{"compound": "InPbSb2", "space_group": "R-3m", "method": "HISS", "D(E) averaged from about 0.2 eV below to about 0.2 eV above E_F [states/eV per atom]": 0.463, "mean magnitude of the group velocity on the Fermi surface [10⁵ m/s]": 9.644}
{"compound": "Ta2WNbP4", "space_group": "P-6m2", "method": "PBEsol", "D(E) averaged from about 0.2 eV below to about 0.2 eV above E_F [states/eV per atom]": 0.314, "G_VRH [GPa]": 139.4, "Young's modulus (Voigt–Reuss–Hill average) [GPa]": 345.5, "C11 [GPa]": 328.4, "C12 [GPa]": 116.9, "C13 [GPa]": 174.2}
{"compound": "In4Co", "space_group": "I4/mmm", "method": "r2SCAN", "D(E) averaged from about 0.2 eV below to about 0.2 eV above E_F [states/eV per atom]": 0.589}
{"compound": "PtB", "space_group": "P-3m1", "method": "HSE06", "D(E) averaged from about 0.2 eV below to about 0.2 eV above E_F [states/eV per atom]": 0.075}